Crystal & System & Functional & Remark & Spin-up specific resistance [fΩ m²] & Spin-down RA product [fΩ m²] \\
\hline
substitutional Co on the Ni site at the Σ7(321)[$\bar{1}$11] symmetric tilt grain boundary in CsCl-type NiAl & 1.09 at/nm² of solute & LDA + Landauer transport & the same calculation in r2SCAN missed its lab check on pure metals' clean boundaries; what a magnetic solute adds depends strongly on the functional; the functionals differ on the solute's moment; may not be converged; its magnetic state is unsure & 1.51 & 1.51 \\